formula & space group & method & mean bond length between the In site and its 6 nearest neighbours [angstrom] \\
\hline
YIn$_{2}$AlN$_{4}$ & P2/m & LDA & 2.318 \\